B19 MoIr, biaxially strained by -1% in the (001) plane by r2SCAN meta-GGA (remark: without LO-TO splitting) -> maximum zone-center phonon frequency (no LO-TO splitting) 223 cm⁻¹
ordered Mg₀.₅Hg₀.₅Se in C2/m, monoclinic by r²SCAN0 -> calculated lowest direct bandgap 3.068 eV
Sn₄Ge₇Si in P3m1, trigonal, biaxially strained by -1% in the (0001) plane by WC -> electronic density of states near the Fermi level (within about 0.4 eV) 0.162 states/eV per atom
ordered Al₀.₅In₀.₅P₀.₅As₀.₂₅Sb₀.₂₅ in P1, triclinic by LAK (remark: doubtful: it includes the strain energy of another functional's geometry) -> mixing enthalpy with respect to I-4 In₄P₂AsSb and I-4 Al₄P₂AsSb 3.443 meV atom⁻¹
L12 Ni₃Si, uniaxial strain ∥ [110]: -1% by HSE03 -> volume 10.4 Å^3/atom
Ba₂SrRuSe₆ in I4/m, tetragonal by GGA-PBEsol (remark: doubtful: the cell is unstable against strain in DFT) -> C11 50.69 GPa, C12 76.14 GPa, C13 25.02 GPa, C33 103.6 GPa, C44 6.68 GPa
InAl4AsSb4 in R3m, on the lattice of InGa4AsSb4 by GGA-PBEsol (remark: without LO-TO splitting) -> maximum zone-center phonon frequency (no LO-TO splitting) 352 cm⁻¹
SO₃ in P2₁/c, monoclinic by PET-OMat-S+D3(BJ) (machine-learned potential) -> lowest optical phonon frequency at Γ (imaginary shown as negative) 52.27 cm⁻¹
ordered Cd₀.₂₅Hg₀.₇₅Se in I-42m, tetragonal by r2SCAN meta-GGA -> cell parameter a 6.170 Å, unit-cell edge length c 12.35 Å, density 7.279 g/cm3, mean distance to the closest neighbouring atom 2.665 Å
Sc2TiSiC in P4/mmm, on the lattice of Sc2TiGaC by rVV10 -> electronic density of states near the Fermi level (within about 0.2 eV) 0.710 states/eV per atom
Nb₂H in C2/m, monoclinic by GGA-PBEsol -> calculated E_gap 0.00 eV
GaTaO₄ in Cmmm, orthorhombic by GGA-PBEsol -> static εr 39.6
Na3AuSe2 in R-3c by WC -> C13 15.89 GPa, C33 67.18 GPa, C44 12.61 GPa, Poisson's ratio (Hill) 0.294, longitudinal acoustic velocity (polycrystalline average) 3.050 km/s, transverse elastic wave velocity in the polycrystal 1.648 km/s
Sr₂Zn₂Sb₂O in P6₃/mmc, hexagonal by r²SCAN+D3(BJ)-ATM -> electron band mass 0.26 m0
Hf₂CoN in Cmcm, orthorhombic by HSE06 hybrid DFT -> volume 13.7 Å^3/atom
Ag2AuTlTiSe4 in P-42m by GGA-PBEsol (remark: without LO-TO splitting) -> maximum zone-center phonon frequency (no LO-TO splitting) 307 cm⁻¹
MoNiCu in P-6m2, hexagonal by SCAN+rVV10 -> volume 12.1 Å^3/atom
MoCu₄ in I4/m, tetragonal by r²SCAN+rVV10 -> formation energy from the elements 0.32 eV atom⁻¹
Fr₂PtH₂ in I4/mmm, tetragonal by GGA-PBEsol -> static εr 11.7
CdSc₄C₂S in P-6m2, hexagonal by GGA-PBEsol -> calculated E_gap 0.00 eV
ZrZnAl₂ in P4/mmm, tetragonal by optB88-vdW -> electronic density of states near the Fermi level (within about 0.2 eV) 0.251 states/eV per atom
NaTlFe₂O₄ in C2, monoclinic by r2SCAN meta-GGA (remark: doubtful: it relaxed to a cell whose proportions differ from the given one's by over 8%; without LO-TO splitting) -> maximum zone-center phonon frequency (no LO-TO splitting) 649 cm⁻¹
Cr₃WSi₈ in C222, orthorhombic by GGA-PBEsol -> formation energy from the elements -0.39 eV atom⁻¹
YSc₂InN₄ in P4/mmm, tetragonal, biaxially strained by +2% in the (001) plane by r2SCAN meta-GGA -> calculated lowest direct bandgap 0.508 eV